Computed values

With r²SCAN, we obtain for CaMg2Ga2N4 (Cm, monoclinic) a theoretical smallest direct gap of 2.183 eV.

Calculations on Sr2BiSbO6 (R-3, rhombohedral) (P = 4 GPa) with HSE06 yield a theoretical smallest direct gap of 4.202 eV.

Calculations on BiSAt (P2_1/m, monoclinic) with r²SCAN yield a theoretical smallest direct gap of 1.884 eV.

With HISS+SOC, we obtain for La2S3 (C2/c) a theoretical smallest direct gap of 3.389 eV. When La2S3 (γ, Th3P4-defect structure, I-43d) is measured, the optical gap is 2.9 eV.

Calculations on C2HgN2S2 (P2_1/c, monoclinic) with evGW@r²SCAN yield a theoretical smallest direct gap of 5.483 eV.

With MS1, we obtain for RbNaZn2P2 (P4mm) a theoretical smallest direct gap of 1.011 eV.

Calculations on CdHg3ZnS5 (R3m, rhombohedral) (P = 1 GPa) with HSE06 yield a theoretical smallest direct gap of 0.947 eV.

With TASK, we obtain for Sc3GaN4 (I4/mmm, tetragonal) a theoretical smallest direct gap of 1.440 eV.

With TASK, we obtain for Ti2Pd2GeSi (R3m) (-1.2% biaxial strain in the (0001) plane) a theoretical smallest direct gap of 1.534 eV.

With GGA-PBEsol, we obtain for Al8P7As (F-43m) (on the lattice of Ga8P7As) a theoretical smallest direct gap of 1.246 eV.

Calculations on In3Al2N5 (I-4m2) with B3PW91 yield a theoretical smallest direct gap of 1.877 eV. As measured, Al0.40In0.60N (alloy, P63mc) has an optical gap of 2.3 eV (film, 298 K, apparent gap, high residual carrier concentration, optical transmittance).

Calculations on antiperovskite Sr3SnO (uniaxial strain ∥ [001]: +0.8%) with HSE06 yield a theoretical smallest direct gap of 0.184 eV, an energy relative to the unstrained cell of 0.477 meV/atom and a uniaxial stress, positive in tension of 0.741 GPa.

Calculations on silicon diselenide (SiSe2) (Ibam, orthorhombic) with GW (G0W0 from HSE06) yield a theoretical smallest direct gap of 4.157 eV.

Calculations on Rb2KInBr4 (P2/m, monoclinic) (uniaxial strain ∥ [001]: +1%) with sX-LDA yield a theoretical smallest direct gap of 3.529 eV.

Calculations on Ag2Au2SnPbO4 (C2, monoclinic) ((001)-plane biaxial strain: -1%) with DD-r²SCANH yield a theoretical smallest direct gap of 1.931 eV.

With LDA, we obtain for phosphorus (P) (Amm2, orthorhombic) (+2% biaxial strain in (001), no Poisson relaxation) a theoretical smallest direct gap of 0.874 eV. In experiments on unstrained P (black phosphorus, Cmce), the band gap is 0.31 eV (300 K).